First-principles data

PBEsol gives the band of the rock of GeH3 bonded to Si (mixed with the motion of the slab's own bonds; 4 modes per cell) at the reacting site after the step Ge2H6(g) → GeH3* + GeH3* (at the two atoms of one dimer (bare Si and bare Si)) on (2×1) Si(001) with H termination everywhere else (cell covering 2.4 square nanometres) (remark: the product may have lower forms) a harmonic wavenumber (intensity-weighted mean) of 451 cm-1.
r2SCAN+rVV10 gives the band of the O-H stretch of hydrogen-bonded OH bonded to Si (the higher in wavenumber of 2 such; one mode per cell) at the reacting site after the step O-H* + SiPh(OMe)3 → O-SiPh(OMe)2* + MeOH on SiO2(101) (α-cristobalite, 4.9 single silanols/nm²) (cell covering 1.6 square nanometres) (remark: such values missed their lab check in r2SCAN+rVV10; the product may have lower forms) a harmonic wavenumber of 3561 cm-1 and a harmonic wavenumber with D in place of H of 2598 cm-1.
RPBE at r2SCAN's lattice gives the Si-Al pair (Si_Hf–Al_Hf) in monoclinic hafnium dioxide (charge -1, C1 symmetry, local vibrational mode: the 2nd highest of 3) (remark: its lab check passed, but had no case like this) a harmonic wavenumber of 849 cm-1.
r²SCAN predicts that the C-Ti pair (C_i–Ti_Si) in 4H-carborundum (space group P63mc) (4H polytype, charge 0, Cs symmetry, local vibrational mode: the 2nd highest of 3, an asymmetric Si-C-Ti stretch) (remark: may lie within the host's longitudinal optical band) has a harmonic wavenumber of 991 cm-1 and a harmonic wavenumber (¹³C in place of ¹²C at the defect's C) of 974 cm-1.
RPBE at r2SCAN's lattice gives the vacancy-N pair (V_Al–N_O) in θ-aluminium oxide (charge +3, at a 3-fold site of O, Cs symmetry, local vibrational mode: the highest of 2) (remark: its lab check passed, but had no case like this) a harmonic wavenumber of 1086 cm-1.
PBEsol at r2SCAN's lattice gives interstitial C in beta-Si3N4 (space group P63/m) (charge +2, Cs symmetry, local vibrational mode: the 2nd highest of 2, in a phonon gap) (remark: its lab check passed, but had no case like this; the structure may be metastable in r2SCAN; may lie within the host's longitudinal optical band) a harmonic wavenumber of 739 cm-1.